{"formula": "Ru7Pt", "sg": "P4/mmm", "xc": "r²SCAN", "volume per atom [Å³/atom]": 13.8}
{"formula": "Mg2IrZnO6", "sg": "R3", "xc": "MACE-MPA-0 (machine-learned potential)", "volume per atom [Å³/atom]": 11.0}
{"formula": "Ta2NbRu3", "sg": "P4/mmm", "case": "at 20 GPa", "xc": "PET-OMAD-S (machine-learned potential)", "volume per atom [Å³/atom]": 14.5}
{"formula": "Mg3WN4", "sg": "C2/m", "xc": "r²SCAN", "volume per atom [Å³/atom]": 12.1}
{"formula": "Y6Ir4AgAu", "sg": "I4/mmm", "xc": "HSE06", "volume per atom [Å³/atom]": 21.0}
{"formula": "Mn2OsSi", "sg": "F-43m", "xc": "OFR2", "volume per atom [Å³/atom]": 11.9}
{"formula": "TiNiAl6", "sg": "C2", "case": "-2.4% uniaxial strain along [100]", "xc": "r²SCAN", "volume per atom [Å³/atom]": 14.6}
{"formula": "Pb3SnCd2Te6", "sg": "P3m1", "xc": "MACE-MPA-0 (machine-learned potential)", "volume per atom [Å³/atom]": 32.6}